Computed values

monoclinic VLiO2F2 in P2_1/m / r²SCAN / computed E_gap: 2.3 eV